Simulation summary

Q: What does r2SCAN give for a dilute Pd solute in Cu3Sn (P63/mmc)?
A: The solution energy of Pd on the Cu site is -0.80 eV, the E_sol(Pd_Cu) at the solubility limit is 0.22 eV, the Pd_Cu defect relaxation volume ΔV_rel is 3.1 Å³ and the solute–vacancy binding energy of Pd substituting for Cu is -0.01 eV.